With RPBE ΔSCF on r2SCAN+rVV10 geometries, we obtain for a W atom (in F5W; bonded to 5 F, and to N of the surface) of the adsorbed product of the step WF6 → WF5* + F* on clean TiN(100) surface (coverage 0.86 × 10¹⁴ cm⁻²) (remark: not checked against measurements; the program warned about the relaxation's electronic state; the product may have lower forms; about the mean of a spin-split line; less sure for a transition metal in a compound) a core-level W 4f7/2 binding-energy shift (relative to W bonded to 6 F in gaseous WF6, after adding the adsorbate-free surface's work function) of -9.69 eV.
Calculations on a W atom (in C2H5Cl3W; bonded to C and 3 Cl, and to O of the surface) of the adsorbed product of the step O-WCl4* + BEt3 → O-WEtCl3* + BEt2Cl (earlier: WCl5 binds at O-H and loses Cl as HCl) on α-cristobalite SiO2(101) with 4.9 single silanols per nm² (coverage 0.61 per nm²) with PBEsol ΔSCF on r2SCAN+rVV10 geometries (remark: not checked against measurements; the product may have lower forms; about the mean of a spin-split line; less sure for a transition metal in a compound) yield a core-level W 4f7/2 binding-energy shift (relative to W bonded to 6 F in gaseous WF6) of -4.90 eV.
With RPBE ΔSCF on r2SCAN+rVV10 geometries, we obtain for a W atom (in Cl3W; bonded to 3 Cl, and to 4 Ta of the surface) of the adsorbed product of the step WCl4* → WCl3* + Cl* (earlier: WCl5 dissociates at its bond to Cl) on Ta(110) (clean surface) (coverage 0.81 × 10¹⁴ cm⁻²) (remark: not checked against measurements; the product may have lower forms; less sure for a transition metal in a compound) a core-level W 4f7/2 binding-energy shift (relative to W bonded to 6 F in gaseous WF6, after adding the adsorbate-free surface's work function) of -9.67 eV.
Calculations on a W atom (in Cl4W; bonded to 4 Cl, and to 3 Rh of the surface) of the adsorbed product of the step WCl5 → WCl4* + Cl* on Rh(111) (clean surface) (coverage 1.01 × 10¹⁴ cm⁻²) with r2SCAN ΔSCF on r2SCAN+rVV10 geometries (remark: not checked against measurements; the product may have lower forms; less sure for a transition metal in a compound) yield a core-level W 4f7/2 binding-energy shift (relative to W bonded to 6 F in gaseous WF6, after adding the adsorbate-free surface's work function) of -8.23 eV, an initial-state part of the W 4f7/2 shift (relative to W bonded to 6 F in gaseous WF6, after adding the adsorbate-free surface's work function) of -3.62 eV and a final-state (screening) part of the W 4f7/2 shift (relative to W bonded to 6 F in gaseous WF6, after adding the adsorbate-free surface's work function) of -4.61 eV.